SiGe (space group P3m1), +4.5% biaxial strain in the (0001) plane by DFT (r2SCAN) => strain normal to the (0001) plane -1.217 %
Al2O3 (space group R3m, no. 160), +1.5% equibiaxial strain in (0001) by DFT (r2SCAN) => strain normal to the (0001) plane -0.751 %
GaAl2P2As (space group P3m1, no. 156), +2.25% equibiaxial strain in (0001) by DFT (r2SCAN) => strain normal to the (0001) plane -1.023 %
CdIn2SiO6 (space group R3, no. 146), +2.25% equibiaxial strain in (0001) by DFT (r2SCAN) => strain normal to the (0001) plane -1.839 %
In4GaP2Sb3 (space group R3m, no. 160), +2.4% equibiaxial strain in (0001) by DFT (r2SCAN) => strain normal to the (0001) plane -1.263 %
InAl2P3 (space group P3m1, no. 156), -0.5% equibiaxial strain in (0001) by DFT (r2SCAN) => strain normal to the (0001) plane 0.265 %
AuBiS2 (space group R-3m, no. 166), +1.5% equibiaxial strain in (0001) by DFT (r2SCAN) => strain normal to the (0001) plane -1.030 %
Al4SiC4 (space group P63mc), -1.5% biaxial strain in the (0001) plane by hybrid DFT (HSE06) => strain normal to the (0001) plane 0.422 %